First-principles data

At the HSE12 level, B11 TiAu (+2% biaxial strain parallel to (001)) shows a density of states within about 0.2 eV of the Fermi energy of 0.370 states/eV per atom and a Fermi velocity averaged over the Fermi surface of 6.289 10⁵ m/s.
At the PBEsol+SOC level, AuGaO$_2$ [P6$_3$/mmc, no. 194] shows a density of states within about 0.2 eV of the Fermi energy of 0.101 states/eV per atom.
According to PET-OMat-S (machine-learned potential), Ca$_4$Ir$_2$RhPtN$_4$ [Fmmm, no. 69] has a formation enthalpy of -0.70 eV atom⁻¹.
According to PET-OMat-S (machine-learned potential), Zn$_3$Cd$_3$SSe$_5$ [P3m1, no. 156] has a G$_{VRH}$ of 19.03 GPa, a VRH-averaged elastic modulus E of 50.58 GPa, a stiffness matrix element C11 of 71.92 GPa, a stiffness matrix element C12 of 36.94 GPa, a stiffness matrix element C13 of 32.97 GPa and a stiffness matrix element C33 of 96.94 GPa.
At the MACE-MPA-0 (machine-learned potential) level, Sn3Cd3Se5Te [P3m1] shows a wavenumber of the lowest-lying optical phonon at the Brillouin zone centre (negative if imaginary) of 19.58 cm⁻¹.
According to HSE06, BaSr$_2$Co$_3$O$_6$ [C2, no. 5] has a largest atomic spin magnetic moment of 2.554 Bohr magnetons.
At the SOGGA level, YHf2Al4 [I4/mmm] shows a density of states within about 0.2 eV of the Fermi energy of 0.798 states/eV per atom.
At the optPBE-vdW level, NaScS2 [R-3m] (+3% uniaxial strain along [11-20]) shows an elastic strain energy of 5.413 meV per atom and a uniaxial normal stress (compression negative) of 2.941 GPa.
At the BEEF-vdW level, CrRh2Te4 [C2/m] (-1% biaxial strain in the (100) plane) shows a density of states within about 0.2 eV of the Fermi energy of 0.637 states/eV per atom, a spin polarization near the Fermi level of -5.03 % and a largest atomic spin magnetic moment of 2.857 Bohr magnetons.
According to HSE03, Ir$_2$As$_3$N [P2$_1$, no. 4] (lattice parameters set to Ir$_2$P$_3$N values) has a computed minimum direct energy gap of 1.066 eV.
According to PBEsol, V$_3$Nb$_3$Ge$_2$Si [P$\bar{6}$2m, no. 189] has a formation enthalpy of -0.52 eV atom⁻¹.
According to r2SCAN, Ti$_3$Ru$_3$IrPt$_2$Sn$_3$ [Imm2, no. 44] (uniaxial strain ε = +2.25% along [100]) has a largest Ti–ligand distance in the first coordination shell of 2.968 Å and an average transverse strain of -0.775 %.
According to PET-OMat-S (machine-learned potential), Fe3Pd2Ni [Imma] has an average volume per atom of 13.0 Å³ per atom.
According to PBEsol, CsLiZrF$_6$ [P312, no. 149] (-3% biaxial strain parallel to (0001)) has an average volume per atom of 17.9 Å³ per atom.
According to r2SCAN, Sc6Ru4CuAu [I4/mmm] (+3% shear strain between [100] and [001]) has a mean nearest-neighbor separation of 2.724 Å, a shortest Cu nearest-neighbour distance of 2.846 Å and a largest Cu–ligand distance in the first coordination shell of 3.253 Å.
According to r2SCAN, ordered Ba$_{2.5}$Sr$_{1.5}$CaZn [I4mm, no. 107] (I4mm atomic arrangement with 47% mixed pairs) has a density of states within about 0.4 eV of the Fermi energy of 1.147 states/eV per atom and an energy relative to the Imm2 ordering of -9.057 meV per atom.
At the HSE06+D3 level, C$_5$H$_4$P$_2$O$_3$Se$_2$ [P$\bar{1}$, no. 2] shows a computed bandgap of 2.63 eV.
According to PBEsol, Ru4Pd4Ni [I4/mmm] (+3% uniaxial strain along [001]) has a density of states within about 0.2 eV of the Fermi energy of 1.467 states/eV per atom, an elastic strain energy of 9.821 meV per atom and a uniaxial normal stress (compression negative) of 7.807 GPa.
According to PBEsol, GaLuO3 [R3m] (remark: doubtful: the cell is unstable against strain in DFT) has a stiffness matrix element C11 of 69.04 GPa, a stiffness matrix element C12 of 244.9 GPa, a stiffness matrix element C13 of 81.53 GPa, a stiffness matrix element C33 of 214.7 GPa and a stiffness matrix element C44 of 22.80 GPa.
According to MACE-MPA-0 (machine-learned potential), In$_4$GeO$_3$ [I4/mmm, no. 139] has a wavenumber of the lowest-lying optical phonon at the Brillouin zone centre (negative if imaginary) of -202.4 cm⁻¹.
According to r2SCAN, CsKAs$_3$ [Fmmm, no. 69] has a formation enthalpy of -0.56 eV atom⁻¹.
At the SevenNet-0 (machine-learned potential) level, Mo$_2$TiN [P6$_3$/mmc, no. 194] shows an average volume per atom of 13.1 Å³ per atom.
At the PET-OMAD-S (machine-learned potential) level, silica [Ia$\bar{3}$d, no. 230] (+1.5% biaxial strain parallel to (111)) shows an elastic strain energy of 3.176 meV per atom and an avg. in-plane stress (+ = tension) of 2.005 GPa.
According to PBEsol, Cd$_2$Sn$_2$SiO$_8$ [C2/m, no. 12] has a conduction-band effective mass of 0.22 m_0.
According to r2SCAN, La3Ni4Ga2 [C2/m] (+0.8% biaxial strain in the (100) plane) has an a-axis length of 10.15 Å, a lattice constant b of 4.252 Å, a c-axis length of 8.276 Å, a ρ$_{calc}$ of 7.447 g cm⁻³, a mean nearest-neighbor separation of 2.604 Å and a shortest Ni nearest-neighbour distance of 2.436 Å.
At the RPA@r²SCAN level, ordered Ba$_{0.5}$Sr$_{0.5}$Se$_{0.5}$Te$_{0.5}$ [R3m, no. 160] shows a formation enthalpy of -2.19 eV atom⁻¹.
At the BEEF-vdW level, UNiBi$_2$ [P4/nmm, no. 129] (remark: not the ground state) shows a magnetic moment of 0.55 μ_B/atom.
According to SevenNet-l3i5 (machine-learned potential), Nb$_2$WCo$_5$Ni$_4$ [Pmm2, no. 25] has a wavenumber of the lowest-lying optical phonon at the Brillouin zone centre (negative if imaginary) of 70.97 cm⁻¹.
According to PBEsol, Zr6SiSb2 [P-62m] has a wavenumber of the lowest-lying optical phonon at the Brillouin zone centre (negative if imaginary) of 94.29 cm⁻¹.
At the PBEsol level, CaZn$_2$O$_3$ [I$\bar{4}$m2, no. 119] shows a wavenumber of the lowest-lying optical phonon at the Brillouin zone centre (negative if imaginary) of 110.6 cm⁻¹, an average high-frequency dielectric constant of 4.330 and a mean long-wavelength refractive index of 2.081.
At the r²SCAN+SOC level, Ba$_4$In [I4/m, no. 87] shows an average volume per atom of 54.5 Å³ per atom.
At the r2SCAN level, tetragonal molybdenum digermanide ([100] axis strained by +3%, remaining dimensions unchanged) shows a mean nearest-neighbor separation of 2.672 Å, a shortest Mo nearest-neighbour distance of 2.725 Å and a largest Mo–ligand distance in the first coordination shell of 2.773 Å.